Within r²SCAN, XeF2 (xenon difluoride) (I4/mmm, No. 139) is found to have a computed band gap of 3.6 eV.